[DFT-PBE] Sr₂MgB₂O₆ (space group C2/m), (010) in-plane biaxial strain of +1.5%: effective mass of electrons = 0.46 m_e